At the r²SCAN level, V_O near the a-HfO2/a-InGa3Zn2O8 interface (d = 3.0 Å from interface 2 into a-HfO2, local coordination 3 × Hf) (remark: one site in one model; shallow levels aren't counted; a lower structure may be missing) shows an equilibrium charge state over the entire bandgap of amorphous InGa3Zn2O8 of 2 e.
According to HISS, an O vacancy near the interface of amorphous Al2O3 on amorphous InGa3Zn2O8 (1.1 Å into the amorphous InGa3Zn2O8 from interface 1) (remark: one site in one model; shallow levels aren't counted; a lower structure may be missing) has an equilibrium charge state over the entire bandgap of amorphous InGa3Zn2O8 of 2 e.